Calculated properties

compound & symmetry & system & theory & remark & result \\
\hline
GaN (hexagonal, P63mc) with 6.25% F occupancy on the N site (2.7×10²¹ cm⁻³) & - & neutral dopant array, unrelaxed cell (undoped r2SCAN lattice), site symmetry m, SOC off & HSE06 on r2SCAN geometries & not checked against measurements; another form is close in energy, and other methods may prefer it & VBM shift upon doping, with host-core alignment -0.146 eV; spectral weight P$_{Km}$(k) of the valence band edge state 83 %; fraction of the valence band edge state on fluorine 0.4 % \\
dual cation-doped m-Hf$_{0.5}$Zr$_{0.5}$O$_2$ (P21/c) with Al on 6.25% and Ti on 3.12% of cation sites and charge-compensating vacancies on 1.56% of O sites & - & fully relaxed Zr$_{15}$Hf$_{14}$Al$_2$TiO$_{63}$ supercell, one special quasi-random structure & DFT-HSE06 & - & mean static dielectric constant at fixed strain 18.6; lowest principal clamped static permittivity ε^S 15.7; intermediate principal static κ at fixed strain 19.0; ε$_{max}$^S (static, largest principal value) 20.9 \\
monoclinic ZrO2 & P21/c & Cr on Zr's site, charge +1, spin 1/2, about C1 symmetry, nucleus: Zr with 7 O at 2.03 to 2.30 Å, 3.13 Å from the atom with the most spin & DFT-HSE06 & hardly checked against measurements for such a metal; the isotropic part is numerically unsure by about 3 MHz; the isotropic part lacks core polarization & A(⁹¹Zr) principal value (smallest in magnitude) -18.5 MHz; A(⁹¹Zr) principal value (middle in magnitude) -19.6 MHz; A(⁹¹Zr) principal value (largest in magnitude) -25.0 MHz \\
AlH$_2$(CH$_3$)* → AlH(CH$_3$)* + H*, Al/Cu-terminated η2-CuAl(001), axes b < c < a & - & - & rev-vdW-DF2 & this method puts whole depositions too far uphill & reaction energy relative to isolated adsorbed species, without coadsorbate interactions 0.17 eV \\
Al on Si's site near the interface of SiO2 on the polar faces of Al0.25Ga0.75N & - & 3.8 Å into the amorphous SiO2 from interface 2, the N face, (000-1), of Al0.25Ga0.75N against SiO2, at a site bonded to 4 O & DFT-HSE06 & one site in one model & net magnetic moment (spin only) in charge state 0 1 μB; shortest bond length of the Al atom, to O, charge state 0 1.703 Å; IAO partial charge on Al (charge state 0) 1.42 e; Hirshfeld spin population of the most spin-polarized atom, O, charge state 0 0.46 μB \\
shorted Hf$_{0.5}$Zr$_{0.5}$O$_2$ FeCAP (Pca21 phase, (001) orientation) with RuAl(110) on both sides & - & 8 cation planes thick, ordered alloy, CsCl-type RuAl strained to fit the film, abrupt single-domain model, polarization counted from cubic fluorite, with 1/2 O added for each outermost cation at its top interface & spin-polarized r2SCAN+rVV10 on geometries relaxed without spin & not checked against measurements & areal energy difference ΔE/A (polarised up minus polarised down) -0.24 J/m² \\
bare C54-TiSi2(001) & - & C atom (bonded to 3 H and N; one of 8 alike) of intact adsorbed Zr(NMe2)4, coverage 0.64 per nm² & r2SCAN ΔSCF on r2SCAN+rVV10 geometries & not checked against measurements; the thin slab distorts; the surface is metastable, as it has a lower form; a bond of the surface opens & core-level C 1s binding-energy shift (relative to C bonded to 3 H and N in gaseous Zr(NMe2)4, a mean over 8 such atoms, after adding the adsorbate-free surface's work function) -1.21 eV; initial-state part of the C 1s shift (relative to C bonded to 3 H and N in gaseous Zr(NMe2)4, a mean over 8 such atoms, after adding the adsorbate-free surface's work function) 0.77 eV; final-state (screening) part of the C 1s shift (relative to C bonded to 3 H and N in gaseous Zr(NMe2)4, a mean over 8 such atoms, after adding the adsorbate-free surface's work function) -1.98 eV \\
amorphous InGaO_x (In/Ga = 1/5) & - & O atom (neighbours Ga at 1.85 Å (which has 4 O), Ga at 1.85 Å (4 O), Ga at 1.97 Å (5 O); 2.5 Å from the defect) at an O vacancy (charge 0; the missing O was bonded to 3 Ga; nearest metals Ga at 1.5 Å, Ga at 2.0 Å, Ga at 2.1 Å, In at 3.5 Å and Ga at 3.7 Å) & DFT-r2SCAN & such values missed their lab check; a learned potential made the glass; the sign means little, as η is near 1 & ¹⁷O quadrupole coupling constant (C_Q) 5.82 MHz; η (EFG) 0.92 \\
GaN (10-10) face with all top gallium sites singly occupied by NH$_2$ and all top nitrogen sites singly occupied by hydrogen & - & C atom (in CH5GaN; bonded to 3 H and Ga) of the adsorbed product of the step N-GaMe2* + NH3 → N-GaMe(NH2)* + CH4 (earlier: GaMe3 binds at N-H and loses Me as CH4), coverage 1.01 × 10¹⁴ cm⁻² & PBEsol ΔSCF on r2SCAN+rVV10 geometries & not checked against measurements; the product may have lower forms & C 1s binding energy shift with respect to C bound to 3 H and one Ga in gaseous trimethylgallium -1.48 eV \\
AlN, layered hexagonal, buckling suppressed by constraint, cation-site dopants Ca (16.7%) and Zr (16.7%) & - & epitaxially strained to the (0001) plane of the wurtzite phase at -2% biaxial strain, single Al$_{32}$Ca$_8$Zr$_8$N$_{48}$ SQS & DFT-r2SCAN & the same calculation in HSE06 missed its lab check & theoretical band gap E$_g$ (counting any defect levels) 1.86 eV \\
slab of Si(111) whose top-layer atoms are each capped with one H & - & etch step (*Si)GeBr3 + Br2(g) → *SiBr + GeBr4(g) (Br2 breaking the last Ge-Si back bond), 1.15 nm² supercell & r2SCAN+rVV10 & - & dipole moment change Δμ$_z$ per cell (z pointing out of the surface, after minus before the step, any volatile product removed) 0.26 e Å \\
gas-phase protolysis Pt(CH3O)(CH3)(cod) + CH3OH → Pt(CH3O)2(cod) + CH4 & - & cod: 1,5-cyclooctadiene & ωB97M-V//ωB97X-D3(BJ) & this method missed its lab check on transition metals' reaction enthalpies & enthalpy change from reactants to products at 298 K -6.1 kJ/mol; free enthalpy of reaction Δ$_r$G at 100 °C and 1 bar 6.3 kJ/mol; free enthalpy of reaction Δ$_r$G at 200 °C and 1 bar 9.9 kJ/mol; free enthalpy of reaction Δ$_r$G at 300 °C and 1 bar 13.5 kJ/mol; free enthalpy of reaction Δ$_r$G at 400 °C and 1 bar 17.1 kJ/mol \\
gaseous Ru(NH2)(hfac)(CO)2 & - & name: amidodicarbonyl(hexafluoroacetylacetonato)ruthenium & binary-encounter-Bethe (BEB) theory on G0W0 levels//ωB97X-D3(BJ) & not checked against measurements & electron collisional ionisation rate coefficient in a Maxwellian plasma with kT_e = 2 eV 5.6e-16 m³/s; electron collisional ionisation rate coefficient in a Maxwellian plasma with kT_e = 3 eV 4.4e-15 m³/s; electron collisional ionisation rate coefficient in a Maxwellian plasma with kT_e = 5 eV 3e-14 m³/s; electron collisional ionisation rate coefficient in a Maxwellian plasma with kT_e = 10 eV 1.7e-13 m³/s \\
Si$_{0.5}$Ge$_{0.5}$(100) 2×1 with a single Cl bonded to each dimer atom & - & etch step Cl(g) → Cl (on its neighbour Si), with none of the surface's bonds parted (the first reaction of Cl• near the Si-Si back bond of (*GeCl)(*Si)2SiCl), near the site: one Si atom starts bonded to Si at 2.35, Ge at 2.38, Ge at 2.40, Ge at 2.40 Å, 1.22 nm² cell & RPBE//r2SCAN+rVV10 & r2SCAN+rVV10 missed its lab check on barriers; another bond may react more easily; its electronic state is in doubt; one random arrangement of the alloy; semilocal DFT tends to lower or remove radicals' barriers; the etchant has already bound at the start; the saddle covers only part of the step; the saddle may be that of another motion & reverse activation barrier, E$_a$,rev 0.21 eV \\
amorphous InZnO_x (In/Zn = 2/1) & - & O atom (bonded to 1 In and 2 Zn; 3.02 Å from the defect) at interstitial H (charge -1; as H on metal; nearest metals In at 1.8 Å, In at 2.1 Å, In at 2.4 Å, Zn at 3.0 Å and Zn at 3.1 Å) & HSE06 on r2SCAN geometries & such values missed their lab check; a learned potential made the glass; usually not the lowest form at this charge & ¹⁷O quadrupole coupling constant (C_Q) 5.67 MHz \\
clean (0001) surface of ruthenium & - & surface Ru atom (bonded to 9 Ru, and to C and W of the adsorbate; level with the adsorbate-free surface's top heavy atom; one of 2 alike) beside the adsorbed product of the step W(CO)6 → W(CO)5* + CO*, coverage 0.99 × 10¹⁴ cm⁻² & r2SCAN+rVV10 & the product may have lower forms & length of the shortest ruthenium–ruthenium bond 2.54 Å; max. Ru-Ru bond distance 2.82 Å; d(Ru–C_ads) 2.58 Å; d(Ru–W_ads) 2.65 Å \\
La/H co-doped Hf$_{0.5}$Zr$_{0.5}$O$_2$ (antipolar o-phase, Pbca, 6.25% La on cation sites, 3.12% H on anion sites) & - & fully relaxed Hf$_{15}$Zr$_{15}$La$_2$O$_{62}$H$_2$ supercell, one special quasi-random structure & r2SCAN+rVV10 & - & effective coordination number of O 3.4; average length of bonds to O 2.146 Å; effective coordination number of H 2.9; average length of bonds to H 2.105 Å \\
6-layer stack of BN in Ab Bc Ca Ab Ca Bc stacking & - & bottom-up stacking notation, uppercase anions & DFT (LDA) & not checked against measurements & site-averaged electrostatic potential difference φ_2 − φ_1 (layers indexed bottom to top) 163.4 mV; site-averaged electrostatic potential difference φ_3 − φ_2 (layers indexed bottom to top) 147.9 mV; site-averaged electrostatic potential difference φ_4 − φ_3 (layers indexed bottom to top) 141.7 mV; site-averaged electrostatic potential difference φ_5 − φ_4 (layers indexed bottom to top) -141.8 mV; site-averaged electrostatic potential difference φ_6 − φ_5 (layers indexed bottom to top) -163.5 mV \\
amorphous Ga-Zn oxide (Ga:Zn = 5:1) & - & O atom (bonded to 2 Ga and 1 Zn; 2.70 Å from the defect) at interstitial H (charge -1; as a hydroxyl; nearest metals Zn at 2.5 Å, Ga at 2.5 Å, Ga at 2.6 Å, Ga at 2.6 Å and Ga at 2.8 Å) & HSE06 on r2SCAN geometries & such values missed their lab check; a learned potential made the glass; metals trap two of the electrons & ¹⁷O quadrupole coupling constant (C_Q) 6.02 MHz \\
gaseous W(OMe)4 & - & name: tetramethoxotungsten & G0W0@ωB97X-D3(BJ)//ωB97X-D3(BJ) & not checked against measurements & binding energy of occupied level 7, counted from the highest, with levels of like energy grouped 12.1 eV; binding energy of occupied level 8, counted from the highest, with levels of like energy grouped 14.7 eV; binding energy of occupied level 9, counted from the highest, with levels of like energy grouped 14.9 eV; binding energy of occupied level 10, counted from the highest, with levels of like energy grouped 15.5 eV; binding energy of occupied level 11, counted from the highest, with levels of like energy grouped 15.5 eV; binding energy of occupied level 12, counted from the highest, with levels of like energy grouped 16.1 eV \\
Si–O bond breaking by H2O in the presence of assisting H$_3$PO$_4$ in aqueous solution for Si(CH$_2$NH$_2$)(OH)$_2$–OSiH$_3$, a cluster model of a low-k film or silane monolayer & - & explicit solvation by 3 further H2O, 1 mol dm⁻³ etchant, by an associative mechanism & ωB97M-V/C-PCM//B3LYP-D4 & this method missed its lab check & ΔG(separated reactants → reactant complex) at 25 °C -22.8 kJ/mol; relative Gibbs energy of TS1 (Si-O formation, 25 °C, separated reactants taken as zero) 14.6 kJ/mol; free-energy difference at 25 °C (first intermediate, an adduct, minus separated reactants) 14.4 kJ/mol; relative Gibbs energy of TS2 (hydrogen transfer, 25 °C, separated reactants as zero) 29.1 kJ/mol; ΔG of the second intermediate vs. separated reactants (adduct, 25 °C) 18.9 kJ/mol; G(TS3, Si-O breaking + H transfer) − G(separated reactants) at 25 °C 25.1 kJ/mol \\
the aqueous cleavage of the Si-N bond of Si(NH2)(OH)2-NHSiH3 (a cluster model of silicon nitride) by H2F3⁻ & - & 3 further explicit waters, etchant at 1 mol/L, associative path & r2SCAN-D4/SMD//B3LYP-D4 & this method missed its lab check & ΔG(separated reactants → reactant complex) at 25 °C -12.7 kJ/mol; relative Gibbs energy of TS1 (Si-F formation, 25 °C, separated reactants taken as zero) 4.5 kJ/mol; free-energy difference at 25 °C (first intermediate, an adduct, minus separated reactants) -50.0 kJ/mol; relative Gibbs energy of TS2 (hydrogen transfer, 25 °C, separated reactants as zero) -21.9 kJ/mol; ΔG of the second intermediate vs. separated reactants (adduct, 25 °C) -45.4 kJ/mol; ΔG‡ for Si-N bond cleavage via TS3 measured from the separated reactants at 25 °C -21.4 kJ/mol \\
HfO$_2$ (polar orthorhombic Pca2₁) doped with Pr on 12.5% of the cation sublattice and charge-balanced by vacancies on 3.12% of O sites & - & zero stress, one Hf$_{28}$Pr$_4$O$_{62}$ SQS supercell, coherent switching, oxygen moving across the cation planes, Pbcm pathway & r2SCAN+rVV10 & not checked against measurements; the polar phase is strongly distorted; includes an atom's hop to another site & ΔE$_{sw}$ (switching barrier) 186.4 meV per formula unit; ΔE(reversed − initial), same dopant site occupancy 25.0 meV per formula unit; spontaneous polarisation along c, taken as half the switched charge 74.6 μC/cm2 \\
gaseous SiClBr2 & - & name: dibromochlorosilyl radical & binary-encounter-Bethe (BEB) theory on G0W0 levels//ωB97X-D3(BJ) & not checked against measurements & electron collisional ionisation rate coefficient in a Maxwellian plasma with kT_e = 2 eV 4.3e-16 m³/s; electron collisional ionisation rate coefficient in a Maxwellian plasma with kT_e = 3 eV 3.6e-15 m³/s; electron collisional ionisation rate coefficient in a Maxwellian plasma with kT_e = 5 eV 2.3e-14 m³/s; electron collisional ionisation rate coefficient in a Maxwellian plasma with kT_e = 10 eV 1.2e-13 m³/s \\